Compound & Space group & System & Theory & Remark & Result \\
\hline
Sr3V2O8 & C2 & +1.6% biaxial strain in the (001) plane, other dimensions held & r2SCAN & doubtful & conduction-band effective mass 2.27 mₑ \\
ordered Sn$_{0.5}$Ge$_{0.4}$Si$_{0.1}$ & Cm, No. 8 & - & optB88-vdW & - & density of states within about 0.2 eV of the Fermi energy 0.057 states/eV per atom \\
La$_3$Co$_7$Pd$_2$ & R-3m, No. 166 & on the lattice of La3Ir7Pd2 & HSE06 & doubtful: the cell isn't fully relaxed & net magnetic moment μ 1.03 μB per atom \\
PdCuAuIn & Pmmm, No. 47 & at 1.5 GPa & r2SCAN & - & atomic volume 15.9 Å³/atom \\
ordered HfSe$_{1.25}$S$_{0.75}$ & Pm, No. 6 & - & PET-MAD-S 1.6+D3(BJ) (machine-learned potential) & - & E$_{form}$ -1.68 eV per atom \\
PbCdTe$_2$ & P3m1, No. 156 & - & PBEsol & without LO-TO splitting & top zone-centre optical mode 148 cm^-1 \\
tin(IV) sulfide & - & 2D sheet & r2SCAN & - & lowest zone-center optical phonon frequency (negative if imaginary) 198.6 cm^-1 \\
TiCo & Pm-3m & -3.6% uniaxial strain along [111], other dimensions held & r2SCAN & doubtful & maximum local spin moment 1.315 Bohr magnetons \\
PtCu$_2$Al & P4/mmm, No. 123 & - & HSE06 & doubtful: it includes the strain energy of another functional's geometry & E$_{form}$ -0.55 eV per atom \\
D019 Fe$_3$Ge & P6$_3$/mmc, No. 194 & -3.6% biaxial strain in the (0001) plane & PBEsol & doubtful & elastic strain energy 43.85 meV atom⁻¹ \\
SnWMoS$_6$ & P3m1, No. 156 & - & LDA & - & density of states within about 0.2 eV of the Fermi energy 0.279 states/eV per atom \\
C4H6N4O3Se2 & P-1 & - & HSE06+D3 & - & calculated minimum direct energy gap 4.356 eV \\